DFT results

CaAgVO4 (space group Cmcm) / r²SCAN / largest local magnetic moment (spin contribution) 0.000 μ_B
AlGa$_{3}$P$_{3}$Sb (space group Pmm2) / LDA / theoretical electronic band gap 0.67 eV
Bi$_{3}$Sb (space group Pm) / MACE-MPA-0 (machine-learned potential) / formation energy 0.00 eV per atom
ordered Ge$_{0.25}$Si$_{0.75}$O$_{2}$ (space group C2), -2.4% uniaxial strain along [010] / HSE06@PBE / theoretical electronic band gap 6.76 eV
GaInLu$_{2}$O$_{6}$ (space group P$\bar{6}$m2) / HSEsol / theoretical electronic band gap 3.74 eV
LiRhPtBi (space group F-43m), at 3 GPa / PET-OMat-S (machine-learned potential) / atomic volume 16.5 A^3/atom
ordered Ta$_{0.75}$Nb$_{0.25}$C (space group Pmmm), +1.5% uniaxial strain along [001] / PBE / maximum distance from Ta to its first-shell neighbors 2.259 Å / mean lateral strain ε$_{lat}$ -0.355 %
TiCu (space group Pm$\bar{3}$m), on the lattice of CuZr / PBEsol / mean nearest-neighbor separation 2.793 Å / mean distance between the titanium site and the 8 closest atoms 2.793 Å